{"formula": "6-atom Bi nucleus on a W(110) substrate", "case": "most stable isomer lying flat on the surface", "xc": "r2SCAN+rVV10", "smallest Bi-Bi separation within the cluster [Å]": 3.34, "shortest interatomic distance to W in the surface [Å]": 2.79, "net atomic charge summed over the cluster, Bader method [e]": -0.84, "cluster-projected net spin moment, Hirshfeld scheme [μ_B]": 0.0, "cluster–substrate binding energy excluding the relaxation of the detached cluster (positive = bound) [eV]": 21.34}
{"formula": "N_Se in free-standing monolayer 1T-SnSe2", "xc": "rev-vdW-DF2", "remark": "such values missed their lab check", "charge-state transition level (+2/+1) referenced to the VBM [eV]": -0.81, "charge-state transition level (+2/+1) under the CBM [eV]": 1.53, "(+2/+1) transition level referenced to vacuum [eV]": -6.99, "charge-state transition level (+1/0) referenced to the VBM [eV]": 0.66, "donor ionization energy (+1/0) [eV]": 0.05, "(+1/0) transition level referenced to vacuum [eV]": -5.51}
{"formula": "rock-salt TiN", "sg": "Fm-3m", "case": "S migration by the vacancy mechanism, path: the lowest for long-range travel, on N's site, paired with a vacancy of N", "xc": "r2SCAN meta-GGA", "remark": "a rival form or path lies close; not checked against measurements", "migration volume ΔVm = ∂Em/∂P [Å3]": 2.7, "strain derivative of the migration barrier for biaxial strain in the (001) plane (tensile positive), minimum over orientations [meV/%]": -334, "dE_m/dε for in-plane biaxial strain, (001) plane (ε > 0 in tension, max. over orientations) [meV/%]": 48, "lowest (signed) strain coefficient of the migration energy among orientations, under uniaxial tension along [100] [meV/%]": -137, "(∂Em/∂ε)_max over orientations, uniaxial stress along [100], tension positive [meV/%]": 177}
{"formula": "wurtzite AlN with Fe replacing Al at the 180° domain wall on (11-20)", "case": "armchair inversion domain boundary, defect charge state 0, one defect per 107 Å² of wall area, wall kept planar as it moves", "xc": "PBEsol on r2SCAN+rVV10 geometries", "remark": "not checked against measurements", "easier-direction activation barrier for a domain-wall step across the defect [eV]": 1.784, "energy barrier for the domain wall to step through the defect in the harder direction [eV]": 1.784, "Ea for domain-wall motion past the defect (overall, easy direction) [eV]": 1.944, "overall activation energy for the domain wall to cross the defect, harder direction [eV]": 1.953, "activation energy for motion of an equal area of pristine domain wall [eV]": 1.873}